DFT results

Ge2BiGaTe5 in #156
functional: rev-vdW-DF2
ρ: 6.765 g/cm^3
avg. NN distance r_NN: 2.944 Å
unit-cell parameter a: 4.226 Å
lattice parameter c: 16.86 Å
mean distance d_avg of the 6 nearest atoms from the Bi site: 3.163 Å

ordered W0.5Mo0.5O2 in #65
functional: PBE
ρ: 8.467 g/cm^3
avg. NN distance r_NN: 1.982 Å
unit-cell parameter a: 7.022 Å
b: 7.053 Å
lattice parameter c: 2.723 Å
mean distance d_avg of the 6 nearest atoms from the Mo site: 2.040 Å